First-principles data

Task: estimate the the study of a defect (r2SCAN+rVV10, against HSE06's band edges, with one trapped carrier's self-interaction removed) result for As substituting for Se in NaNdSe2 (space group No. 166).
Answer: defect's formation energy in mid-gap, under the growth that favours it 1.01 eV

Q: What does the study of a defect (r2SCAN, against HSE06's band edges) give for P on S's site in Li2HgGaAlS5 (space group C2)?
A: The defect's formation energy in mid-gap, under the growth that favours it is 0.69 eV.

Q: What does the study of a defect (r2SCAN+rVV10, against HSE06's band edges) give for an interstitial Li atom in F4O4Sn3 (space group No. 115)?
A: The defect's formation energy in mid-gap, under the growth that favours it is 0.16 eV and the interstitial's formation energy in mid-gap, from its element is -4.13 eV.

Q: What does the study of a defect (r2SCAN, against HSE06's band edges) give for an interstitial H atom in AlBeCuHgTe4 (space group No. 82)?
A: The defect's formation energy in mid-gap, under the growth that favours it is 1.31 eV.